DFT results

optB88-vdW//rev-vdW-DF2 run on CH3CH(CH3)CH3/Ru(10-15) (remark: the same calculation in rev-vdW-DF2 missed its lab check) finished: Ead (negative = bound) = -0.76 eV, ΔEf [CH4(g)/H2(g) reference] = 1.14 eV